First-principles data

At the WC level, LiVF4(100) (Cmmm) (slab thickness = 9.6 Å) shows a magnetic moment of 0.3 μB/atom.